Calculated properties

Task: estimate the HSE06 hybrid DFT result for BaTa2S4 in Pmm2.
Answer: theoretical least direct gap 1.25 eV